Relaxed structures from a DFT study of Re on Si's site at the 30° Shockley partial in Si (Fd-3m)

They can include metastable forms and reference structures, such as a clean host or a free molecule. Learned potentials proposed many of the starting structures, and made any amorphous part.

The defect in the dipole's cell (ReSi575, net moment 1 μB), relaxed in r2SCAN:
576
Lattice="20.5541 -18.8822 0.9265 19.5229 18.8822 -0.7957 0 0 15.3992" pbc="T T T"
Si 11.992 9.032 -0.319
Si 27.567 9.822 -0.266
Si 16.5 5.888 -0.151
Si 25.382 6.67 -0.176
Si 25.362 9.019 -0.184
Si 14.233 9.811 -0.203
Si 14.259 12.178 -0.182
Si 16.551 3.532 -0.085
Si 23.226 3.529 -0.072
Si 23.172 5.882 -0.125
Si 18.726 6.667 -0.123
Si 18.707 9.023 -0.138
Si 20.931 9.806 -0.134
Si 20.94 12.162 -0.106
Si 23.159 12.948 -0.132
Si 16.502 12.953 -0.116
Si 23.194 15.305 -0.066
Si 21.018 2.74 -0.046
Si 16.561 15.312 -0.043
Si 18.803 16.106 -0.018
Si 12.38 -0.411 0.14
Si 18.916 -0.398 0.081
Si 14.551 0.389 0.067
Si 21.121 0.386 0.059
Si 12.422 -2.779 0.266
Si 25.754 -2.745 0.259
Si 28.085 -6.661 0.406
Si 10.288 -6.036 0.435
Si 10.284 -3.727 0.436
Si 30.328 -5.862 0.521
Si 30.353 -3.479 0.491
Si 8.048 -6.728 0.555
Si 5.878 -2.774 0.67
Si 32.612 -2.72 0.834
Si 5.952 -0.392 0.848
Si 3.788 0.409 0.939
Si 39.551 -0.408 1.065
Si 37.359 0.396 1.115
Si 4.064 2.764 1.162
Si 6.332 3.53 1.243
Si 32.814 -0.376 1.272
Si 6.376 5.894 1.319
Si 33.113 3.608 1.431
Si 33.132 5.946 1.478
Si 8.625 6.647 1.519
Si 28.699 6.717 1.609
Si 28.688 9.055 1.631
Si 10.878 9.831 1.585
Si 9.186 -0.625 1.717
Si 10.95 2.694 1.68
Si 30.905 2.871 1.65
Si 13.136 5.88 1.681
Si 26.501 5.905 1.742
Si 15.357 9.03 1.736
Si 13.174 3.517 1.762
Si 26.539 3.554 1.8
Si 19.842 5.88 1.811
Si 15.367 6.668 1.758
Si 22.059 6.664 1.8
Si 22.038 9.016 1.788
Si 17.59 9.809 1.783
Si 24.253 9.799 1.75
Si 24.254 12.148 1.775
Si 17.608 12.168 1.812
Si 19.838 12.952 1.829
Si 24.469 0.391 1.948
Si 17.679 2.744 1.863
Si 24.346 2.745 1.854
Si 19.896 3.526 1.868
Si 19.888 15.309 1.9
Si 22.114 16.106 1.883
Si 15.597 -0.4 2.041
Si 22.265 -0.401 1.98
Si 28.829 -0.376 1.951
Si 11.246 0.368 2.037
Si 17.802 0.391 2.003
Si 17.963 -16.117 2.093
Si 20.188 -15.32 2.077
Si 20.238 -12.963 2.15
Si 20.176 -3.536 2.114
Si 15.725 -2.754 2.128
Si 22.393 -2.753 2.12
Si 15.821 -12.158 2.203
Si 22.468 -12.179 2.167
Si 15.821 -9.809 2.229
Si 22.485 -9.819 2.197
Si 18.037 -9.026 2.192
Si 24.718 -9.04 2.245
Si 18.015 -6.674 2.179
Si 24.707 -6.678 2.223
Si 13.57 -5.906 2.242
Si 20.232 -5.89 2.17
Si 13.527 -3.553 2.192
Si 26.901 -3.527 2.222
Si 11.387 -9.066 2.347
Si 26.938 -5.89 2.303
Si 9.17 -2.885 2.327
Si 29.123 -2.701 2.312
Si 30.89 0.613 2.267
Si 29.2 -9.853 2.404
Si 11.375 -6.728 2.37
Si 31.457 -6.672 2.477
Si 6.942 -5.957 2.499
Si 6.961 -3.618 2.546
Si 33.704 -5.908 2.663
Si 33.753 -3.543 2.741
Si 7.256 0.365 2.697
Si 36.018 -2.775 2.818
Si 2.718 -0.407 2.857
Si 0.528 0.398 2.908
Si 36.289 -0.419 3.033
Si 34.123 0.383 3.12
Si 7.477 2.706 3.151
Si 34.198 2.763 3.305
Si 32.027 6.717 3.423
Si 9.747 3.433 3.537
Si 29.792 3.717 3.541
Si 9.752 5.824 3.478
Si 29.787 6.025 3.544
Si 11.995 9.025 3.538
Si 11.989 6.646 3.58
Si 27.581 9.811 3.584
Si 14.317 2.737 3.729
Si 27.653 2.77 3.716
Si 16.494 5.884 3.7
Si 23.181 5.883 3.723
Si 18.721 6.665 3.728
Si 25.39 6.679 3.675
Si 18.706 9.022 3.711
Si 25.367 9.027 3.666
Si 14.232 9.811 3.651
Si 20.931 9.807 3.716
Si 14.256 12.18 3.676
Si 20.945 12.164 3.743
Si 16.498 12.953 3.741
Si 23.168 12.95 3.717
Si 27.696 0.402 3.85
Si 21.024 2.742 3.802
Si 16.543 3.526 3.767
Si 23.232 3.529 3.777
Si 16.552 15.312 3.818
Si 23.216 15.308 3.78
Si 18.791 16.106 3.839
Si 18.953 -0.396 3.921
Si 25.524 -0.4 3.915
Si 14.439 0.387 3.949
Si 21.156 0.389 3.902
Si 21.275 -16.116 3.994
Si 16.882 -15.315 4.042
Si 23.517 -15.322 4.02
Si 19.055 -2.75 4.028
Si 12.226 -0.428 4.047
Si 16.916 -12.958 4.11
Si 23.575 -12.962 4.095
Si 19.136 -12.172 4.084
Si 19.144 -9.816 4.114
Si 21.368 -9.033 4.118
Si 21.349 -6.677 4.104
Si 16.902 -5.892 4.105
Si 23.575 -5.898 4.133
Si 16.848 -3.539 4.053
Si 23.524 -3.541 4.067
Si 12.415 -2.775 4.123
Si 25.744 -2.747 4.108
Si 25.817 -12.188 4.161
Si 12.508 -9.834 4.244
Si 25.843 -9.82 4.183
Si 14.713 -9.029 4.164
Si 14.692 -6.68 4.155
Si 28.083 -9.04 4.301
Si 28.092 -6.66 4.254
Si 10.245 -5.915 4.292
Si 10.225 -3.554 4.3
Si 30.346 -3.454 4.292
Si 8.045 -6.725 4.407
Si 30.331 -5.843 4.354
Si 5.919 -2.793 4.513
Si 6.132 -0.43 4.636
Si 32.631 -2.735 4.657
Si 3.924 0.391 4.744
Si 30.94 0.614 4.721
Si 32.991 -0.404 5.02
Si 39.496 -0.408 4.952
Si 37.305 0.396 5.014
Si 4.082 2.755 5.002
Si 6.346 3.52 5.077
Si 6.385 5.888 5.16
Si 33.134 3.614 5.251
Si 33.14 5.951 5.323
Si 30.934 2.867 5.372
Si 8.63 6.646 5.364
Si 10.875 9.842 5.432
Si 10.922 2.68 5.546
Si 13.127 5.869 5.537
Si 28.695 6.725 5.505
Si 28.687 9.06 5.504
Si 13.158 3.501 5.618
Si 26.54 3.548 5.639
Si 26.499 5.9 5.594
Si 15.361 6.66 5.61
Si 22.062 6.663 5.648
Si 15.356 9.023 5.586
Si 22.037 9.016 5.636
Si 17.59 9.804 5.634
Si 24.252 9.798 5.602
Si 24.249 12.146 5.631
Si 28.993 -0.357 5.693
Si 17.684 2.745 5.71
Si 24.344 2.745 5.71
Si 19.9 3.527 5.717
Si 19.845 5.881 5.659
Si 17.612 12.164 5.66
Si 19.842 12.951 5.676
Si 19.896 15.309 5.744
Si 22.124 16.107 5.724
Si 15.632 -0.4 5.848
Si 17.828 0.393 5.827
Si 24.441 0.391 5.833
Si 20.182 -15.318 5.934
Si 22.246 -0.402 5.856
Si 17.955 -16.116 5.952
Si 20.235 -12.961 6.003
Si 15.826 -12.154 6.049
Si 22.465 -12.173 6.02
Si 22.487 -9.814 6.047
Si 18.038 -9.025 6.044
Si 18.013 -6.672 6.033
Si 20.23 -5.891 6.023
Si 13.533 -3.556 6.041
Si 20.175 -3.536 5.966
Si 15.73 -2.754 5.97
Si 22.391 -2.754 5.973
Si 11.089 0.348 5.987
Si 15.823 -9.806 6.079
Si 24.72 -9.033 6.096
Si 24.715 -6.67 6.072
Si 13.576 -5.908 6.085
Si 26.95 -5.878 6.148
Si 26.919 -3.51 6.065
Si 29.156 -2.689 6.137
Si 11.387 -9.067 6.173
Si 11.379 -6.731 6.172
Si 29.201 -9.853 6.252
Si 31.447 -6.658 6.321
Si 9.144 -2.874 6.306
Si 6.936 -5.96 6.355
Si 6.943 -3.623 6.425
Si 33.693 -5.9 6.519
Si 33.734 -3.532 6.601
Si 35.997 -2.766 6.675
Si 2.779 -0.405 6.656
Si 0.586 0.398 6.719
Si 7.091 0.394 6.651
Si 36.167 -0.402 6.925
Si 9.141 -0.622 6.961
Si 33.965 0.421 7.023
Si 7.448 2.724 7.021
Si 34.162 2.783 7.161
Si 9.745 5.832 7.332
Si 32.03 6.718 7.27
Si 9.732 3.443 7.393
Si 29.849 3.554 7.371
Si 29.829 5.911 7.383
Si 11.983 6.652 7.431
Si 11.991 9.034 7.385
Si 27.567 9.823 7.436
Si 16.5 5.888 7.55
Si 25.384 6.668 7.526
Si 25.363 9.018 7.517
Si 14.232 9.811 7.498
Si 14.258 12.178 7.52
Si 27.847 0.42 7.624
Si 14.331 2.736 7.576
Si 27.661 2.765 7.554
Si 16.55 3.532 7.616
Si 23.228 3.529 7.628
Si 23.173 5.881 7.575
Si 18.725 6.667 7.578
Si 18.707 9.024 7.562
Si 20.931 9.806 7.566
Si 20.94 12.163 7.595
Si 23.159 12.949 7.569
Si 16.501 12.953 7.585
Si 23.194 15.305 7.635
Si 25.636 -0.394 7.728
Si 21.02 2.74 7.654
Si 16.56 15.312 7.657
Si 18.803 16.106 7.682
Si 21.289 -16.116 7.838
Si 12.379 -0.411 7.84
Si 18.917 -0.398 7.783
Si 14.551 0.389 7.768
Si 21.123 0.386 7.764
Si 16.863 -15.317 7.897
Si 23.529 -15.323 7.861
Si 23.581 -12.964 7.939
Si 19.132 -12.173 7.936
Si 16.84 -3.537 7.905
Si 23.533 -3.534 7.914
Si 19.048 -2.751 7.879
Si 16.909 -12.959 7.961
Si 25.823 -12.193 8.005
Si 19.146 -9.816 7.964
Si 25.845 -9.823 8.031
Si 14.707 -9.032 8.014
Si 21.37 -9.031 7.969
Si 14.682 -6.683 8.008
Si 21.355 -6.674 7.953
Si 16.893 -5.891 7.957
Si 23.581 -5.892 7.981
Si 12.422 -2.779 7.966
Si 25.76 -2.744 7.952
Si 12.494 -9.818 8.093
Si 28.083 -9.039 8.149
Si 28.089 -6.657 8.103
Si 10.288 -6.036 8.135
Si 10.284 -3.727 8.136
Si 30.331 -3.441 8.145
Si 30.324 -5.832 8.204
Si 8.048 -6.727 8.255
Si 5.878 -2.774 8.371
Si 32.604 -2.717 8.523
Si 5.952 -0.392 8.549
Si 3.787 0.409 8.64
Si 39.554 -0.408 8.766
Si 37.364 0.396 8.816
Si 32.838 -0.374 8.948
Si 4.064 2.764 8.862
Si 6.332 3.531 8.943
Si 6.377 5.896 9.019
Si 33.118 3.613 9.127
Si 33.135 5.95 9.176
Si 8.626 6.65 9.219
Si 30.909 2.882 9.336
Si 28.701 6.715 9.31
Si 28.688 9.053 9.332
Si 10.873 9.849 9.283
Si 9.185 -0.625 9.417
Si 10.949 2.695 9.38
Si 13.136 5.881 9.381
Si 26.507 5.892 9.439
Si 15.357 9.031 9.437
Si 13.173 3.517 9.462
Si 26.55 3.537 9.488
Si 19.843 5.88 9.511
Si 15.367 6.669 9.459
Si 22.06 6.663 9.501
Si 22.038 9.016 9.487
Si 17.589 9.809 9.484
Si 24.254 9.798 9.45
Si 24.254 12.147 9.475
Si 17.607 12.169 9.512
Si 19.837 12.953 9.529
Si 28.837 -0.362 9.626
Si 24.49 0.389 9.642
Si 17.68 2.743 9.563
Si 24.352 2.741 9.552
Si 19.897 3.526 9.568
Si 19.887 15.31 9.6
Si 22.113 16.107 9.583
Si 15.597 -0.4 9.742
Si 22.281 -0.4 9.68
Si 11.246 0.368 9.737
Si 17.802 0.391 9.704
Si 17.963 -16.116 9.793
Si 20.189 -15.319 9.777
Si 20.239 -12.962 9.85
Si 20.179 -3.535 9.812
Si 15.725 -2.754 9.828
Si 22.396 -2.753 9.818
Si 15.823 -12.156 9.902
Si 22.469 -12.178 9.867
Si 15.822 -9.807 9.928
Si 22.487 -9.818 9.896
Si 18.038 -9.025 9.892
Si 24.719 -9.038 9.944
Si 18.016 -6.672 9.879
Si 24.71 -6.675 9.922
Si 13.57 -5.907 9.942
Si 20.233 -5.889 9.869
Si 13.527 -3.553 9.892
Si 26.907 -3.52 9.919
Si 30.91 0.617 9.894
Si 11.388 -9.067 10.048
Si 26.941 -5.884 9.999
Si 9.17 -2.885 10.028
Si 29.128 -2.686 9.992
Si 29.2 -9.848 10.103
Si 11.375 -6.728 10.071
Si 31.447 -6.646 10.168
Si 6.943 -5.957 10.2
Si 6.961 -3.619 10.246
Si 33.699 -5.902 10.361
Si 33.744 -3.538 10.436
Si 7.256 0.365 10.397
Si 36.013 -2.773 10.515
Si 2.717 -0.406 10.559
Si 0.527 0.399 10.611
Si 36.291 -0.42 10.733
Si 34.127 0.385 10.808
Si 7.477 2.707 10.851
Si 34.196 2.762 11.002
Si 32.028 6.714 11.122
Si 9.747 3.434 11.236
Si 29.793 3.708 11.238
Si 9.752 5.826 11.177
Si 29.79 6.018 11.244
Si 11.992 9.033 11.233
Si 11.987 6.651 11.278
Si 14.231 9.815 11.35
Si 27.582 9.808 11.284
Si 14.318 2.736 11.428
Si 27.656 2.767 11.419
Si 16.494 5.884 11.4
Si 23.183 5.88 11.422
Si 18.721 6.665 11.427
Si 25.393 6.672 11.371
Si 18.706 9.022 11.41
Si 25.368 9.022 11.364
Si 20.931 9.807 11.415
Si 14.252 12.185 11.374
Si 20.945 12.164 11.442
Si 16.495 12.955 11.44
Si 23.168 12.95 11.416
Si 21.028 2.741 11.501
Si 16.544 3.526 11.467
Si 23.236 3.526 11.475
Si 16.548 15.314 11.516
Si 23.216 15.308 11.479
Si 18.788 16.106 11.539
Si 18.957 -0.396 11.619
Si 25.56 -0.39 11.613
Si 14.439 0.386 11.649
Si 21.162 0.388 11.598
Si 27.76 0.39 11.589
Si 21.275 -16.115 11.695
Si 16.88 -15.315 11.742
Si 23.517 -15.321 11.721
Si 19.057 -2.75 11.727
Si 12.226 -0.429 11.747
Si 16.916 -12.959 11.809
Si 23.575 -12.961 11.795
Si 19.135 -12.172 11.784
Si 19.144 -9.816 11.813
Si 21.368 -9.033 11.818
Si 21.35 -6.676 11.803
Si 16.903 -5.892 11.805
Si 23.576 -5.896 11.831
Si 16.849 -3.54 11.752
Si 23.527 -3.539 11.765
Si 12.415 -2.775 11.823
Si 25.745 -2.738 11.801
Si 25.818 -12.186 11.861
Si 12.509 -9.836 11.944
Si 25.844 -9.818 11.883
Si 14.713 -9.03 11.863
Si 14.693 -6.681 11.855
Si 28.084 -9.035 12.001
Si 28.09 -6.654 11.952
Si 10.245 -5.916 11.992
Si 10.225 -3.555 11.999
Si 30.342 -3.409 11.985
Si 8.046 -6.727 12.107
Si 30.322 -5.819 12.054
Si 5.918 -2.792 12.213
Si 6.132 -0.43 12.336
Si 32.634 -2.72 12.356
Si 3.925 0.392 12.444
Si 30.914 0.577 12.361
Si 32.99 -0.388 12.709
Si 39.491 -0.407 12.655
Si 37.297 0.396 12.718
Si 4.083 2.756 12.701
Si 6.346 3.52 12.776
Si 6.385 5.889 12.86
Si 33.12 3.593 12.953
Si 33.131 5.936 13.023
Si 30.911 2.837 13.075
Si 8.631 6.648 13.063
Si 10.873 9.847 13.128
Si 10.922 2.681 13.245
Si 13.126 5.87 13.233
Si 28.697 6.716 13.206
Si 28.688 9.054 13.204
Si 13.158 3.502 13.316
Si 26.539 3.545 13.34
Si 26.499 5.897 13.294
Si 15.361 6.661 13.308
Si 22.062 6.662 13.346
Si 15.355 9.024 13.284
Si 22.037 9.015 13.335
Si 17.589 9.804 13.332
Si 24.253 9.796 13.299
Si 24.25 12.145 13.329
Si 17.685 2.745 13.408
Si 24.344 2.743 13.41
Si 19.901 3.527 13.414
Si 19.845 5.881 13.357
Si 17.611 12.164 13.358
Si 19.841 12.951 13.375
Si 19.895 15.309 13.442
Si 22.123 16.107 13.423
Si 15.632 -0.401 13.546
Re 29.009 -0.394 13.453
Si 17.829 0.392 13.524
Si 24.45 0.39 13.523
Si 20.181 -15.319 13.634
Si 22.252 -0.401 13.552
Si 17.952 -16.117 13.652
Si 20.234 -12.961 13.702
Si 15.82 -12.163 13.749
Si 22.465 -12.174 13.72
Si 22.485 -9.814 13.747
Si 18.035 -9.028 13.743
Si 18.012 -6.675 13.733
Si 20.23 -5.892 13.722
Si 13.534 -3.557 13.74
Si 20.176 -3.537 13.665
Si 15.731 -2.755 13.669
Si 22.393 -2.754 13.671
Si 11.089 0.348 13.687
Si 15.819 -9.812 13.779
Si 24.72 -9.034 13.796
Si 24.711 -6.671 13.772
Si 13.575 -5.909 13.784
Si 26.946 -5.881 13.848
Si 26.899 -3.508 13.762
Si 11.387 -9.07 13.873
Si 11.379 -6.733 13.871
Si 29.166 -2.738 13.906
Si 29.201 -9.85 13.951
Si 31.444 -6.649 14.016
Si 9.144 -2.874 14.005
Si 6.936 -5.96 14.054
Si 6.943 -3.623 14.124
Si 33.691 -5.895 14.218
Si 33.732 -3.526 14.298
Si 7.092 0.394 14.35
Si 35.995 -2.764 14.376
Si 2.778 -0.405 14.355
Si 0.584 0.398 14.419
Si 36.149 -0.4 14.629
Si 9.142 -0.622 14.66
Si 33.939 0.421 14.732
Si 7.448 2.724 14.721
Si 34.157 2.781 14.865
Si 9.745 5.831 15.031
Si 32.027 6.713 14.97
Si 9.732 3.442 15.092
Si 29.844 3.538 15.08
Si 29.829 5.901 15.087
Si 11.984 6.651 15.128
Si 27.82 0.432 15.346
Si 14.331 2.736 15.274
Si 27.647 2.782 15.267
Si 25.612 -0.398 15.434
Si 21.288 -16.116 15.537
Si 16.86 -15.319 15.596
Si 23.529 -15.324 15.56
Si 23.58 -12.965 15.638
Si 19.13 -12.175 15.635
Si 16.84 -3.538 15.604
Si 23.529 -3.535 15.615
Si 19.049 -2.751 15.578
Si 16.907 -12.961 15.661
Si 25.823 -12.194 15.705
Si 19.144 -9.817 15.663
Si 25.843 -9.825 15.731
Si 14.706 -9.035 15.714
Si 21.368 -9.033 15.669
Si 14.682 -6.684 15.707
Si 21.353 -6.675 15.653
Si 16.892 -5.892 15.656
Si 23.579 -5.893 15.681
Si 12.493 -9.822 15.793
Si 28.082 -9.042 15.849
